DFT results

formula, system, functional, remark, E_ads of the molecule (negative = bound) [eV]
a-SiO2 (4.1 OH/nm²), "bis(ethylcyclopentadienyl)ruthenium adsorbed on a full inhibitor layer of 1,2,4-triazole (bound by triazole + OH* → C2H2N3* + H2O; 3.4 per nm²), in-plane cell area 1.45 nm²", ωB97M-V//r2SCAN+rVV10, not checked against measurements; one patch of a glass that a learned potential made; the slab has a lower form, -0.90
bare copper(111), "tetrakis(tert-butoxo)hafnium adsorbed on a full inhibitor layer of 3-hexyne (bound by hexyne → C6H9* + ½ H2; 2.7 per nm²), in-plane cell area 1.48 nm²", rev-vdW-DF2//r2SCAN+rVV10, "not checked against measurements; the inhibitors move aside, over an unknown barrier", -0.90
a-HfO2 (6.7 OH/nm²), "B2H6 adsorbed, in-plane cell area 1.19 nm²", HSE06-D3(BJ)//r2SCAN+rVV10, not checked against measurements; one patch of a glass that a learned potential made, -0.64
bare ruthenium(0001), "HfCl4 adsorbed on a full inhibitor layer of butanal (bound by butanal → C4H7O* + ½ H2; 3.8 per nm²), in-plane cell area 1.57 nm²", r2SCAN+rVV10, not checked against measurements; it binds more strongly between the inhibitors, -0.48
a-Si3N4 with an areal density of 4.3 per nm² for NH2 and 4.3 per nm² for NH, "pentakis(dimethylamido)tantalum adsorbed, in-plane cell area 1.16 nm²", HSE06-D3(BJ)//r2SCAN+rVV10, not checked against measurements; one patch of a glass that a learned potential made; the slab has a lower form, -1.15
bare tungsten(110), "MoOF4 adsorbed on a full inhibitor layer of butanethiol (bound by BuSH → C4H9* + S* + ½ H2; 2.7 per nm²), less one molecule per cell,, in-plane cell area 1.48 nm²", rev-vdW-DF2//r2SCAN+rVV10, not checked against measurements, -3.45
a-Al2O3 (7.2 OH/nm²), "Mo(C6H6)2 adsorbed on a full inhibitor layer of acetylacetone (enol) (bound by Hacac + OH* → C5H7O2* + H2O; 3.6 per nm²), in-plane cell area 1.11 nm²", HSE06-D3(BJ)//r2SCAN+rVV10, not checked against measurements; a structure isn't fully relaxed; one patch of a glass that a learned potential made; the slab has a lower form, -0.70
bare TiN(100), "MoO2Br2 adsorbed on a full inhibitor layer of butanethiol (bound by BuSH → C4H9S* + ½ H2; 5.6 per nm²), 1.78 nm² cell", r2SCAN+rVV10, not checked against measurements; the reference layer relaxed to a lower form, -0.41
Cu2O(100) with 5.6 bridging OH per nm² (a model of copper's native oxide), "tricarbonyl(trimethylenemethane)ruthenium adsorbed on a full inhibitor layer of aniline (bound by aniline + OH* → C6H6N* + H2O; 4.2 per nm²), less one molecule per cell,, 1.43 nm² cell", HSE06-D3(BJ)//r2SCAN+rVV10, not checked against measurements, -0.67
"Si(100)-(2×1), with one H on each dimer atom", "(cyclopentadienyl)tris(dimethylamido)hafnium adsorbed, 1.18 nm² cell", ωB97M-V//r2SCAN+rVV10, not checked against measurements, -0.81
bare C54-TiSi2(001), "pyridine adsorbed, 1.57 nm² cell", r2SCAN+rVV10, not checked against measurements; the slab has a lower form, -1.53
AlN(0001) with 3/4 ML NH2 and 1/4 ML NH3 on the top-layer Al atoms, "dicarbonyl(cyclopentadienyl)(ethyl)ruthenium adsorbed, in-plane cell area 1.00 nm²", rev-vdW-DF2//r2SCAN+rVV10, not checked against measurements; the polar slab has an unscreened field, -0.53